Simulation summary

r2SCAN+rVV10+SOC gives Be2MgCdSe4 (space group I-4) a calculated electronic band gap of 2.78 eV.

r2SCAN+SOC gives BaCuGaGe2 (space group I-4m2) a calculated electronic band gap of 0.00 eV.

HSE06 gives In3GaSb4 (space group Amm2) a calculated electronic band gap of 0.17 eV.

r2SCAN+D3(BJ)-ATM predicts that TiMo3 (space group Fm-3m) has a calculated electronic band gap of 0.00 eV.

HSE06 predicts that MgGa2S4 (space group P-42m) has a calculated electronic band gap of 3.22 eV.

HSE06 gives MgHgZn2Te2Se2 (space group C2) a calculated electronic band gap of 1.78 eV.

r2SCAN-L predicts that SrBaBr2 (space group R-3m) has a calculated electronic band gap of 0.00 eV.

HISS gives Zn4Si (space group I4/m) a calculated electronic band gap of 0.00 eV.

B1WC predicts that Hg3CdS2Se2 (space group Cmm2) (keeping the Hg3ZnS2Se2 lattice) (remark: doubtful: the gap is so narrow that the bands may be crossed or inverted) has a calculated electronic band gap of 0.12 eV.

TM predicts that BeCdSeTe (space group Cc) has a calculated electronic band gap of 1.87 eV.

r²SCAN predicts that CoAl4 (space group R-3m) has a calculated electronic band gap of 0.00 eV.

HSE03 predicts that ZrTa5Al3C3 (space group Cm) has a calculated electronic band gap of 0.00 eV.